Simulation summary

compound, symmetry, functional, site-resolved spin magnetic moment of Sc [μB], site-resolved spin magnetic moment of Co [μB]
Sc2Co, I4/mcm, vdW-DF-cx, 0.00, 0.00